Calculated properties

Formula; Space group; System; Method; Remark; Result
Al2SbAs; P-4m2; interstitial Mo, an ordered alloy; HSE06; "a lower state may be missing; a further charge may be stable; a charge may not be stable; this method missed its lab check"; maximum stable charge state, q_max 2 e
B4C; Cm; interstitial Pd; r²SCAN with HSE06 band edges; a lower state may be missing; "maximum stable charge state, q_max 2 e; lowest stable charge state -2 e"
BN; F-43m; Pt_i; DD-RSH-CAM; "a lower state may be missing; a further charge may be stable; this method missed its lab check"; maximum stable charge state, q_max 2 e
ordered Hf0.5Zr0.5O2; P21; K_i, alloy with ordered site occupancies; HSE06; "a lower state may be missing; the carriers may be the host's own; a further charge may be stable; this method missed its lab check"; "maximum stable charge state, q_max 1 e; lowest stable charge state 0.00 e"
low quartz (SiO2); -; S_O; r²SCAN with HSE06 band edges; "the carriers may be the host's own; a charge may not be stable"; maximum stable charge state, q_max 2 e
rhombohedral AlLaO3; -; Si_La; HSE06; this method missed its lab check; "maximum stable charge state, q_max 1 e; lowest stable charge state -1 e"
ordered ZnSe0.25S0.75; P-43m; Au_i, alloy with ordered site occupancies; r²SCAN with HSE06 band edges; "a lower state may be missing; a further charge may be stable"; "maximum stable charge state, q_max 1 e; lowest stable charge state -1 e"
orthorhombic Sb2Se3; Pnma; Au_Sb, Wyckoff 4c, CN = 6 (Se), d_avg = 2.95 Å; HSE06; a charge may not be stable; maximum stable charge state, q_max 4 e
ordered In0.25Al0.75P; P-43m; Cr_i, alloy with ordered site occupancies; HSE06; "a lower state may be missing; a charge may not be stable; this method missed its lab check"; maximum stable charge state, q_max 2 e
Al3YN4; Cm; Ba_Y, alloy with ordered site occupancies; DD-RSH-CAM; this method missed its lab check; "maximum stable charge state, q_max 1 e; lowest stable charge state -1 e"
α-As2Te3; C2/m; K on As's site, on the 4i site with 3 Te neighbours at a mean 2.67 Å; HSE06; "a lower state may be missing; a further charge may be stable; this method missed its lab check"; "maximum stable charge state, q_max 0.00 e; lowest stable charge state -2 e"
α-Ga2O3; R-3c; Be on Ga's site; r²SCAN with HSE06 band edges; "the carriers may be the host's own; a charge may not be stable; a further charge may be stable; this method missed its lab check"; maximum stable charge state, q_max 3 e